DFT results

Hf2Ir2Co2InGa (space group P-4m2, tetragonal) (ordered P-4m2 structure with 33% unlike-atom pairs) was studied in DFT (PBEsol), where its volume per atom equals 15.3 Å^3/atom.